DFT results

DFT (r2SCAN) gives ordered Ba0.5Sr0.5HfO3 [P4/mmm] (P4/mmm ordering, 67% unlike pairs) (remark: doubtful: it includes the strain energy of another functional's geometry) an energy relative to the P4/mmm order with 33% unlike pairs of 2.513 meV/atom.